Simulation summary

AgAlS₂ [P3m1], [0001], [112̄0] shear strain component = +2.25%
functional: vdW-DF3-opt2
calculated energy band gap: 1.7 eV
measured: unstrained AgAlS2 (chalcopyrite, I-42d): band gap = 3.13 eV

MgHgSn2As4 [I-4]
functional: r2SCAN
lowest ω_opt(Γ) (< 0 if imaginary): 37.99 cm^-1
κ_l,avg (300 K): 2.864 W/(m K)
phonon thermal conductivity κ_ph in the plane normal to c at 300 K: 3.019 W/(m K)
average κ_L at 300 K (isotopically pure): 2.889 W/(m K)

Sc₃TaN₄ [Cmmm]
functional: PET-OMAD-S (machine-learned potential)
volume per atom: 11 Å³ per atom

SnSiGe2 [R3m], +1.5% biaxial strain in the (0001) plane
functional: rev-vdW-DF2
density of states within about 0.2 eV of the Fermi energy: 0.066 states/eV per atom
ΔE vs. the undeformed cell: 4.506 meV/atom
⟨σ_∥⟩ (tension positive): 1.850 GPa

TiRhNiCu [Pmmm]
functional: LDA
density of states within about 0.2 eV of the Fermi energy: 0.269 states/eV per atom
average band velocity magnitude at E_F: 3.091 10⁵ m/s

CuAg₂Sn [I4/mmm]
functional: optB88-vdW
density of states within about 0.2 eV of the Fermi energy: 0.310 states/eV per atom

Zn₂Al₃InO₈ [R3̄m]
functional: r²SCAN+D3(BJ)-ATM
formation energy from the elements: -2.6 eV atom⁻¹

TiIr₇ [Fm3̄m], ε_biax = +2% in the (001) plane
functional: GFN1-xTB (tight binding)
ΔE vs. the undeformed cell: 12.79 meV/atom
⟨σ_∥⟩ (tension positive): 6.546 GPa

InGaAl₂N₄ [C2/m]
functional: PBEsol
volume per atom: 10 Å³ per atom

MgY₂Al₇ [P4̄m2]
functional: PBEsol
volume per atom: 20 Å³ per atom

PbSn₅Te₆ [C2/m]
functional: r2SCAN
formation energy from the elements: -0.3 eV atom⁻¹

10H-SiC [P3m1], +1% (101̄0) biaxial strain, out-of-plane dimension fixed
functional: PBEsol
lowest ω_opt(Γ) (< 0 if imaginary): 88.66 cm^-1
mean high-frequency relative permittivity: 7.243
static refractive index n(0) averaged over directions: 2.691
measured: unstrained SiC (wurtzite, P63mc): refractive index = 2.654; unstrained SiC (zincblende, F-43m): electronic permittivity = 6.48

CsRbLi2S2 [P4mm]
functional: r2SCAN
lattice parameter along the a axis: 4.429 angstrom
c lattice constant: 7.626 angstrom
mass density: 3.290 g/cm³
average nearest-neighbor distance ⟨d_NN⟩: 2.823 angstrom

BaTa₂O₆ [P3̄1m], +3% (112̄0) biaxial strain, out-of-plane dimension fixed
functional: r2SCAN
average nearest-neighbor distance ⟨d_NN⟩: 2.085 angstrom
minimum first-shell distance around Ta: 1.993 angstrom
longest Ta bond length in the first coordination shell: 2.009 angstrom

HgZn₇S₆Te₂ [P3m1]
functional: WC
remark: doubtful: the gap is so narrow that the bands may be inverted
hole effective mass (harmonic mean over directions): 0.245 m_0

AlSiAs [Cm]
functional: AFQMC
cohesive energy E_c: 4.128 eV atom⁻¹